{"compound": "amorphous In-Zn-O with In:Zn = 1:5", "system": "O atom (bonded to 1 In and 3 Zn; 3.47 Å from the defect) at interstitial H (charge +1; as a hydroxyl; nearest metals Zn at 2.4 Å, Zn at 2.4 Å, Zn at 2.5 Å, Zn at 2.6 Å and Zn at 2.7 Å)", "method": "r2SCAN", "remark": "not checked against measurements; a learned potential made the glass; includes a lasting rearrangement of the glass; without the cell's charged background, about 0.2 eV higher per unit of positive charge; with the core hole its sign may differ", "initial-state contribution to the O 1s binding energy shift from the average over O atoms in the defect-free film [eV]": 0.37, "defect-induced initial-state shift in the O 1s binding energy of the same atom [eV]": 0.40}